DFT results

Task: estimate the a fit to the RPA's screening (on r²SCAN's bands) result for Ba5(BO3)3Cl (C2221).
Answer: inverse screening length μ 1.35 Å⁻¹